α-vanadium(IV) oxide sulfate (P4/n)
functional: r2SCAN+U
density: 3.50 g/cm^3
formation energy with respect to competing phases: 19 meV atom⁻¹
expt.: density 3.36 g/cm³ (α, powder, X-ray density)

(0001)-oriented hexagonal ZrTi3 surface (P6/mmm)
functional: r2SCAN
specific surface energy: 2.01 J m-2

theta-aluminum oxide
functional: r2SCAN, without spin-orbit coupling, over all directions
electron band mass: 0.40 m₀

hexagonal Li2CdSi (P6_3/mmc)
functional: HSE06
computed VBM–CBM gap: 0.00 eV

TbAl2Ge2 (P-3m1), (01-12) surface
functional: r2SCAN
specific surface energy: 0.74 J m-2

cubic Ba2OsO6 (Fm-3m)
functional: r2SCAN
bulk modulus B_0: 64 GPa

(010)-oriented CrB-type YCo surface
functional: r2SCAN
specific surface energy: 0.79 J m-2

cubic Cu12OTe8 (F-43m)
functional: r2SCAN
net magnetic moment μ: 0.06 μ_B/atom